Calculated properties

- Mg₂NF(001) (I4₁/amd)/SrSe(100) (Fm3̄m): r²SCAN+rVV10 with HSE06 band edges valence offset (film less substrate) 0.409 eV, conduction offset (film less substrate) 1.14 eV
- ZnGa₂O₄(110) (Fd3̄m)/PtP₂(110) (Pa3̄), fit 2: r²SCAN+rVV10 with HSE06 band edges valence offset (film less substrate) -2.13 eV, conduction offset (film less substrate) 0.527 eV